Compound & Symmetry & Case & Method & Remark & Result \\
\hline
Mg2Cd3S2Se3(010) surface & No. 8 & 8.4 Å thick film & r2SCAN meta-GGA & - & surface energy 0.5 J/m^2 \\
GeSi5(001) surface & No. 11 & 9.5 Å thick hydrogen-passivated film & GGA-PBEsol & - & EA 3.8 eV \\
Cs2YbCl4 & No. 139 & V_Cl (q = 0) (next to 1 Yb), calculated in a cell of 35 atoms & SOGGA & 4f moments left out & net spin magnetization integrated over the cell 1 Bohr magnetons; largest atomic spin magnetic moment 0.093 Bohr magnetons \\
AcZn2PN4 & No. 121 & P_Zn (q = 0), calculated in a cell of 32 atoms & DD-r2SCANH & - & calculated widest gap in the density of states around EF 1.898 eV; calculated gap between the highest occupied and lowest unoccupied levels 1.898 eV; net spin magnetization integrated over the cell 1 Bohr magnetons; largest atomic spin magnetic moment 0.183 Bohr magnetons \\